DFT results

When the reaction Al(N(CH3)2)2(Cp)* → Al(N(CH3)2)(Cp)* + N(CH3)2* on Al/Cu-terminated θ-CuAl2(101) is calculated with harmonic transition-state theory on RPBE//rev-vdW-DF2, the log10(k_rev/s⁻¹) at 300 °C, per site at unit coverages is 5.3 and the log10 of the reaction probability per incident gas molecule at 300 °C is -6.2.
When a pair made of a phosphorus substitutional on nitrogen and a phosphorus substitutional on nitrogen in wurtzite GaN (space group P63mc, hexagonal) (charge +1, spin 1/2, about Cs symmetry, nucleus: Ga with 4 N at 1.93 to 1.95 Å, 5.04 Å from the atom with the most spin, mean of 2 alike) is calculated with DFT-HSE06 (remark: this charge is never the stable one; the isotropic part lacks core polarization), the isotropic hyperfine parameter a(⁶⁹Ga) is 4.48 MHz and the b(⁶⁹Ga) (axial hf term, A∥ = a + 2b) is 2.77 MHz.
We ran r²SCAN on HSE06 geometries on B on Si's site next to N on O's site in Si2N2O (space group Cmc21) (charge 0, spin 1, about C1 symmetry, nucleus: Si with 4 N at 1.70 to 1.80 Å, 1.8 Å from the atom with the most spin) (remark: the isotropic part lacks core polarization) and found that its ²⁹Si isotropic hyperfine coupling constant is 23.3 MHz and its ²⁹Si anisotropic HFCC A_aniso (A∥ = A_iso + 2A_aniso) is -0.34 MHz.
When an ordered monolayer of the alkyne C6H10 (R-C≡CH → RCC* + ½ H2, R = butyl) on clean Au(111) single-crystal surface is calculated with r²SCAN+rVV10 on rev-vdW-DF2 geometries (remark: this kind of calculation missed its lab check; without the herringbone reconstruction), the energetically most favorable coverage on a per-molecule basis (out of 3.92, 4.58 and 5.49) is 3.92 molecules/nm².